Formula & Symmetry & Functional & Enthalpy of formation [eV per atom] \\
\hline
In11Li4Sb & I4/mmm & r2SCAN+rVV10 & -0.19 \\
InNbBr6 & P312 & r2SCAN+rVV10 & -0.97 \\
Ga3SiO6 & R-3 & r2SCAN & -1.97 \\
ZrBa4O6 & R-3c & r2SCAN & -3.10 \\